First-principles data

Within HSE06+D3, CSbO3 (space group R-3m) is found to have a lowest optical-branch frequency at the BZ center (negative for an imaginary mode) of -168.4 cm-1.
ordered Mo0.75W0.25O3 (space group Cm) (biaxially strained by +1.2% in the (001) plane) was studied in r²SCAN, where its volume equals 14.2 Å^3/atom.